Computed values

We ran learned potential, on a structure that it relaxed and DFT didn't on LaPt6Ga4(20-21) [P-6m2, hexagonal] and found that its H adsorption energy from a machine-learned potential (geometry optimized with that potential, not DFT) is -0.67 eV, its adsorption energy of OH predicted by a machine-learned interatomic potential on its own optimized structure, with no DFT optimization is -0.79 eV and its MLIP adsorption energy of H relative to that of OH (MLIP-relaxed structure, no DFT relaxation) is 0.12 eV.